Calculated properties

According to HSE06 hybrid DFT, Mg2GeS4 (P-3m1) has a calculated Eg (direct) of 2.863 eV and a directionally averaged hole effective mass (harmonic mean) of 2.182 m_e.
At the HSE06 hybrid DFT level, C2H8CaN2O4Te2 (P21/c) (under 8 GPa) shows a calculated Eg (direct) of 3.882 eV and a directionally averaged hole effective mass (harmonic mean) of 1.410 m_e.
According to HSEsol, Pb4CdS2Te3 (Cm) (under 4 GPa) has a calculated Eg (direct) of 0.960 eV.
According to HSE06 hybrid DFT, SrAuO2 (C2/m) (uniaxial strain ∥ [010]: -1.5%, transverse dimensions constant) has a calculated Eg (direct) of 3.017 eV, an elastic strain energy of 2.230 meV/atom and an axial stress under uniaxial loading (tensile positive) of -2.736 GPa.
At the HSE06 hybrid DFT level, CdZn5STe3Se2 (Pm) shows a calculated Eg (direct) of 1.652 eV.
At the HSE06+D3 level, C8H18N2Te4 (C2/m) shows a calculated Eg (direct) of 1.817 eV.
According to SCAN, HgZn4Te5 (R3m) has a calculated Eg (direct) of 0.524 eV.
At the GW (G0W0 from HSE06) level, CsPbGeO3F (P-6m2) shows a calculated Eg (direct) of 5.211 eV.
According to HSE06 hybrid DFT, Ba2Zn2PSbO (Cm) (in the Ba2Zn2PAsO lattice) has a calculated Eg (direct) of 0.985 eV and a directionally averaged hole effective mass (harmonic mean) of 0.266 m_e.
According to r2SCAN meta-GGA, Sr3MoO6 (P21/c) (at 6 GPa) has a calculated Eg (direct) of 2.936 eV.
At the GW (G0W0 from r2SCAN) level, Nb3VO8F4 (Pmm2) shows a calculated Eg (direct) of 3.387 eV.
At the r2SCAN meta-GGA level, Nb3VSe10 (Pm) (+2% biaxial strain in the (001) plane) (remark: doubtful: the gap is so narrow that the bands may be crossed or inverted) shows a calculated Eg (direct) of 0.073 eV.
According to DFT-LDA, C2Cl4N3P (Cmcm) (under 1.5 GPa) has a calculated Eg (direct) of 3.009 eV.
At the rVV10 level, C8H8Br4 (P21/c) (under 1 GPa) shows a calculated Eg (direct) of 2.978 eV.
At the HSE03 level, boron monoselenide (R-3m) (under 2 GPa) shows a calculated Eg (direct) of 3.697 eV and a directionally averaged hole effective mass (harmonic mean) of 0.481 m_e.
According to evGW0@PBEsol, Ba3As2Sb (P-62m) has a calculated Eg (direct) of 1.187 eV.
According to DD-RSH-CAM, C3H6N8 (P-1) (under 1 GPa) has a calculated Eg (direct) of 7.033 eV.
According to DFT-LDA, C5H4N2O3S2 (P-1) (under 1 GPa) has a calculated Eg (direct) of 2.355 eV.
According to HSE06+D3, W2MoSe4Te2 (P3m1) (under biaxial strain of +1.5% in the (0001) plane) has a calculated Eg (direct) of 1.172 eV, an elastic strain energy of 6.398 meV/atom and an average in-plane normal stress (+ tensile, − compressive) of 3.066 GPa.
According to SCAN, In2Al4As5Bi (P3m1) (under biaxial strain of -0.75% in the (0001) plane) (remark: doubtful: the gap is so narrow that the bands may be crossed or inverted) has a calculated Eg (direct) of 0.095 eV.
According to GW (G0W0 from r2SCAN), plumbous bromide (Pnma) (in the PbCl2 lattice) has a calculated Eg (direct) of 4.169 eV.
According to r2SCAN+D3(BJ), C6H10Br2HgN2S4 (P-1) (under 3 GPa) has a calculated Eg (direct) of 3.033 eV.
According to PBEsol0, RbSeO2F (P21/m) has a calculated Eg (direct) of 5.639 eV.
According to HSE06 hybrid DFT, BaSrBiSbO6 (F-43m) has a calculated Eg (direct) of 4.067 eV.